DFT results

With PBEsol on rescaled r2SCAN geometries (VASP), we obtain for interstitial sodium at the (0001) quadruple Shockley stacking fault, (4,4) in Zhdanov notation, in hexagonal carborundum [P6₃mc] (4H structure, stacking in Zhdanov notation toward the Si-polar face, net charge +1, ΔE = E(site) − E(most stable bulk site on the polar fault's lower-energy side)) (remark: not checked against measurements; uncertain by about 0.01 eV from the potential step across the fault) a site energy at 0.0 Å from the fault center with 3 C and 3 Si neighbors of 0.125 eV.
Calculations on the reaction Ni* + 2 Cl* + C2H6(g) → Ni vacancy + NiCl(C2H5)(g) + HCl(g) at a top Ni atom (originally bonded to 5 Cl) on (101̄4) NiCl₂ surface (1.44 nm² supercell) with r2SCAN+rVV10 (remark: this method missed its lab check on which materials etch; another spin state is close in energy) yield an energy of the overall reaction per atom removed of 5.04 eV.
With PBE0-D3(BJ)//ωB97X-D3(BJ), we obtain for the gas-phase silylation SiH(N(CH3)2)3 + SiH4 → CH3N(CH3)Si(N(CH3)2)(SiH3)N(CH3)CH3 + H2 (remark: not checked against measurements) an activation enthalpy at 298 K relative to the separated reactants on the singlet surface of 252.6 kJ/mol.
Calculations on a free-standing fluorite-type CeO₂ (Fm-3m) nanosheet with (110) faces and 8 cation layers (double-sided H₂O adsorption, 1 per side per 42 Å² cell) with r2SCAN+rVV10 (remark: not checked against measurements; sensitive to the arrangement of H) yield an effective coordination number (ECoN) of cation layer 7 from the higher-vacuum-level surface of 7.8 and an effective coordination number (ECoN) of cation layer 8 from the higher-vacuum-level surface of 6.0.
Calculations on a Zn atom (bonded to 4 O; 3.79 Å from the defect) at an O vacancy holding one H (charge -1; as H on metal; the missing O was bonded to 1 In, 1 Ga and 2 Zn; nearest metals Ga at 1.9 Å, Zn at 2.0 Å, Zn at 2.3 Å, In at 2.9 Å and Zn at 3.5 Å) in a-In–Ga–Zn–O with cation ratio In:Ga:Zn = 1:3:6 with LAK on r2SCAN geometries (remark: such values missed their lab check; a learned potential made the glass; it may ionize in a larger cell; metals trap two of the electrons, and in HSE06 such forms are almost never as stable as charge +1; the sign means little, as η is near 1) yield a ⁶⁷Zn C_Q of -19.3 MHz.
With harmonic transition-state theory on rev-vdW-DF2, we obtain for dissociation of adsorbed SiFI₃ into SiFI₂* and I* on Si-terminated TaSi₂(101̄2) (remark: this method missed its lab check on barriers) a log10(k_1/s⁻¹), forward step, T = 200 °C of 11.3, a log10(k_1/s⁻¹), forward step, T = 300 °C of 11.6, a log10(k_1/s⁻¹), forward step, T = 400 °C of 11.7 and a log10 of the reaction probability per incident gas molecule at 300 °C of -0.6.
Calculations on an In atom (bonded to 5 O; 3.96 Å from the defect) at interstitial H (charge -1; as H on metal; nearest metals Zn at 1.6 Å, Zn at 1.7 Å, Ga at 3.1 Å, In at 3.3 Å and In at 3.3 Å) in a-In–Ga–Zn–O with cation ratio In:Ga:Zn = 3:1:2 with HSE06 on r2SCAN geometries (remark: such values missed their lab check, which had only other elements; a learned potential made the glass; usually not the lowest form at this charge) yield a QCC C_Q for In-115 of 345 MHz.
With LDA on r2SCAN+rVV10 geometries, we obtain for La substituting for Hf at the 180° domain wall on (110) in ferroelectric orthorhombic (Pca2_1) Hf₀.₅Zr₀.₅O₂ (with the tetragonal pattern reversed and the polar layers in register, cations ordered in planes that alternate along c, charge -1, defect at (0.5, 0.5, 0) of the non-polar parent's cell, one defect per 74 Å² of wall) (remark: not checked against measurements; uncorrected for its images' field, which can attract the wall) a trapping energy of the defect at the domain wall, positive if attractive of 0.360 eV and an abs(E_domain 1 − E_domain 2) of the defect of 0.000 eV.
With DFT (r2SCAN), we obtain for W impurity in the Σ7 (0001) twist GB of hcp Ru (preferred segregation site, areal solute density 1/1.33 nm⁻²) a closest W-Ru separation at the solute atom of 2.66 Å, a net Bader charge of the W solute of 0.85 e and a W solute Voronoi volume of 13.9 Å^3.
With transition-state theory on optB88-vdW//r2SCAN+rVV10, we obtain for the reaction MoO2Cl2 → MoO2Cl* + Cl* at a full inhibitor layer of aniline (bound by aniline → C6H6N* + H*; 4.5 per nm²) on clean TiSi₂(001) with the C54 structure (A = 1.57 nm², P = 10 Pa) (remark: not checked against measurements; from a constrained structure, not a true saddle; other bonds change too; the slab has a lower form; the top may be a constrained point on the way into the layer; with estimated vibrations) a log10 of the back-reaction rate constant in s⁻¹ at 400 °C of 4.6.
With binary-encounter-Bethe (BEB) theory on Hartree-Fock orbitals with an ωB97M-V threshold, we obtain for gaseous Ni(CO)3(NCMe) (name: (acetonitrile)tricarbonylnickel) (remark: not checked against measurements; its ionization threshold is unsure; Hartree-Fock's electronic state may differ from DFT's) a total electron-impact ionization cross section at 8 eV of 0.143 Å², a total electron-impact ionization cross section at 10 eV of 0.497 Å², a total electron-impact ionization cross section at 12 eV of 0.924 Å², a total electron-impact ionization cross section at 15 eV of 1.67 Å², a total electron-impact ionization cross section at 20 eV of 4.02 Å² and a total electron-impact ionization cross section at 30 eV of 9.23 Å².
With LDA on r2SCAN+rVV10 geometries, we obtain for a free-standing (100) film of 6 cation layers cut from polar orthorhombic (Pca21) HfO2 (polar axis c, with 1 H2O taken up on each face per 25 Å² cell) (remark: the same calculation in r2SCAN+rVV10 missed its lab check) a surface energy (mean of both faces, relative to the crystal and free H2O at 0 K) of 0.31 J/m2 and an integral adsorption energy per H₂O, starting from the uncovered film (negative for exothermic uptake) of -2.524 eV.
Calculations on the gas-phase dissociative electron attachment e⁻ + Hnacnac → CH3NC(CH3)CHCCH3 + NHMe⁻ (parent molecule: N,N'-dimethyl-2,4-pentanediimine (enamine)) with B2GP-PLYP-D3(BJ)//ωB97X-D3(BJ) (remark: not checked against measurements) yield a 0 K thermochemical limit for the reaction of 4.08 eV.
Calculations on the reaction Si-O + NH3 → Si-NH2 + H-O of one molecule with one Si-O bond in CH₂-bridged OSG (SiCOH) with CH₂ at 25% of the bridging sites (modeled as Si₃₂C₁₆O₄₈H₃₂) (single reaction site picked for a low TS: breaking bond 1.62 Å, first shell of attacked Si 4 O, first shell of leaving O 2 Si, angle at leaving atom 135°) with PBE0-D3(BJ) on r2SCAN+rVV10 geometries (remark: the same calculation in r2SCAN+rVV10 missed its lab check on reaction energies; the glass is a bond-switching model) yield a net reaction energy E_rxn (reference: molecule in vacuum and empty glass matrix, negative values favorable) of 0.31 eV.
With LAK + Boltzmann transport with a constant mean free path, we obtain for cubic NaLuPd₆O₈ [Pm3̄] (r2SCAN-relaxed structure) (remark: the same calculation in r2SCAN missed its lab check; it has a gap, or nearly one, in some functional, so may be no metal) an ordinary R_H (295 K, B → 0) of 27.4 ×10⁻¹⁰ m³/C.
Calculations on the bcc W(110) / 7 S atoms per nm² / bcc W(110) junction (listed from the bottom up, close-packed rows parallel) with RPBE (remark: the same calculation in r2SCAN missed its lab check; an idealized interface; the parted faces rebuild) yield an interface-stack work of separation, weakest plane of 2.65 J/m2.